DFT results

gamma-copper(I) iodide
functional: r2SCAN+rVV10
total magnetic moment per atom: 0.00 μB/atom

TlTaO3 in Pm-3m, cubic
functional: r2SCAN
total magnetic moment per atom: 0.00 μB/atom

C7H12N2Cl2 in Cmcm, orthorhombic
functional: HSE06+D3
total magnetic moment per atom: 0.00 μB/atom

manganese tetrafluoride (MnF4) in P-1, triclinic
functional: HSE06
total magnetic moment per atom: 0.00 μB/atom

TlCaI3 in Cmcm, orthorhombic
functional: r2SCAN+rVV10
total magnetic moment per atom: 0.00 μB/atom

K2FeInO4 in I-4, tetragonal
functional: r2SCAN+rVV10
total magnetic moment per atom: 0.00 μB/atom

rubidium hexafluoroniobate (RbNbF6) in P42/mcm, tetragonal
functional: r2SCAN
total magnetic moment per atom: 0.00 μB/atom

SrMn2Sb2 in P-3m1, trigonal
functional: r2SCAN
total magnetic moment per atom: 0.00 μB/atom

uranyl bromide (UO2Br2) in C2/m, monoclinic
functional: r2SCAN+U
total magnetic moment per atom: 0.00 μB/atom

Lu4Ru4Ir3As6 in I4/mmm, tetragonal
functional: PBE
total magnetic moment per atom: 0.00 μB/atom

LiZn2AlTe4 in I-4, tetragonal
functional: r2SCAN+rVV10
total magnetic moment per atom: 0.00 μB/atom

ZrVF6 in P4/mmm, tetragonal
functional: r2SCAN+U
total magnetic moment per atom: 0.00 μB/atom

Cs5BaAs2I in Cccm, orthorhombic
functional: PBE
total magnetic moment per atom: 0.00 μB/atom

RaBaZr2O6 in P4/mmm
functional: r2SCAN
total magnetic moment per atom: 0.00 μB/atom

UVC2 in Pnma, orthorhombic
functional: r2SCAN+rVV10
total magnetic moment per atom: 0.00 μB/atom

ErPdB4 in Imma
functional: r2SCAN
remark: 4f moments left out
total magnetic moment per atom: 0.00 μB/atom